Within r²SCAN on HSE06 geometries, Ti_{Sn} in tetragonal rutile tin dioxide (charge +1, spin 1/2, about C2v symmetry, nucleus: Sn with 6 O at 2.02 to 2.20 Å, 2.2 Å from the atom with the most spin, mean of 2 alike) (remark: the isotropic part lacks core polarization) is found to have an isotropic component of the tin-119 hyperfine tensor of 127 MHz and an axial component b of the tin-119 hyperfine tensor (A∥ = A_iso + 2b) of 5.57 MHz.
The (Fe_{i} + Sn_{Si}) complex in c-silicon (charge +1, spin 3/2, about C2v symmetry, nucleus: Sn with 4 Si at 2.53 to 2.61 Å and 1 Fe at 2.76 Å, part of the defect, 2.76 Å from the atom with the most spin) was studied in r²SCAN on HSE06 geometries (remark: the isotropic part lacks core polarization), where its isotropic component of the tin-119 hyperfine tensor equals -37.1 MHz and its axial component b of the tin-119 hyperfine tensor (A∥ = A_iso + 2b) equals -30.9 MHz.
Within HSE06, the (F_{i} + Sn_{Ga}) complex in IGZO in P2/m, No. 10 (Ga and Zn ordered in rows, charge +1, spin 1/2, about Cs symmetry, nucleus: Sn with 5 O at 2.01 to 2.11 Å and 1 F at 2.07 Å, part of the defect, 4.28 Å from the atom with the most spin) (remark: the isotropic part lacks core polarization) is found to have an isotropic component of the tin-119 hyperfine tensor of 21.6 MHz and an axial component b of the tin-119 hyperfine tensor (A∥ = A_iso + 2b) of -0.84 MHz.